Crystal & Symmetry & Case & Theory & Remark & Isotropic ²⁷Al hyperfine coupling a [MHz] & Axial ²⁷Al hyperfine coupling b (A∥ = a + 2b) [MHz] \\
\hline
sapphire (alumina) & - & vacancy–Ca defect pair (V$_\text{Al}$–Ca$_\text{Al}$), charge -3, spin 1/2, about C1 symmetry, nucleus: Al with 6 O at 1.83 to 1.98 Å, 1.83 Å from the atom with the most spin & r2SCAN on HSE06 geometries & the isotropic part lacks core polarization & -22.7 & 0.63 \\
wurtzite AlN & P63mc & Zn on Al's site next to a vacancy of N, charge -1, spin 1/2, about Cs symmetry, nucleus: Al with 3 N at 1.90 to 1.94 Å, 3.11 Å from the atom with the most spin, mean of 2 alike & DD-PBE0 on HSE06 geometries & the isotropic part lacks core polarization & 145 & 15.3 \\
HfO2 & Pca21 & Al on Hf's site next to a vacancy of O, charge 0, spin 1/2, on the O site with 4 Hf at a mean 2.18 Å, about C1 symmetry, nucleus: Al with 6 O at 1.91 to 2.12 Å, part of the defect, 3.77 Å from the atom with the most spin & r2SCAN on HSE06 geometries & the electron may be partly the host's own; the isotropic part lacks core polarization & 0.08 & 0.36 \\
3C-silicon carbide & F$\bar{4}$3m & B–Al defect pair (B$_\text{Si}$–Al$_\text{Si}$), 3C polytype, charge -1, spin 1/2, about Cs symmetry, nucleus: Al with 4 C at 1.96 to 2.12 Å, part of the defect, 2.12 Å from the atom with the most spin & r2SCAN on HSE06 geometries & the isotropic part lacks core polarization & -8.41 & 12.7 \\
monoclinic gallium oxide & - & Li–Al defect pair (Li$_\text{Ga}$–Al$_\text{Ga}$), charge +1, spin 3/2, on the Ga site with 4 O at a mean 1.84 Å and the Ga site with 6 O at a mean 2.00 Å, about C1 symmetry, nucleus: Al with 6 O at 1.87 to 2.02 Å, part of the defect, 1.94 Å from the atom with the most spin & HSE06 hybrid DFT & the ground state is unsure; the isotropic part lacks core polarization & -7.25 & 0.42 \\
hexagonal lanthanum oxide & - & O–Al defect pair (O$_\text{i}$–Al$_\text{La}$), charge +1, spin 1/2, about C1 symmetry, nucleus: Al with 4 O at 1.80 to 1.84 Å, part of the defect, 2.33 Å from the atom with the most spin & DD-PBE0 on HSE06 geometries & the isotropic part lacks core polarization & -10.7 & 0.50 \\